DFT results

Within r2SCAN, a (010)-oriented surface of orthorhombic WP2 (film thickness 5.6 Å) is found to have a work function of 5.08 eV.
A (0001)-oriented surface of rhombohedral Sb (film thickness 7.4 Å) was studied in PBEsol, where its work function equals 4.34 eV. In experiments on Sb (rhombohedral, R-3m), the work function is 4.6 eV.